At the r2SCAN+rVV10 with HSE06 band edges level, Li on Ag's site in AgAuCl4 in C2/c shows an emission FWHM at 300 K for electron capture in charge state +1 of 0.35 eV.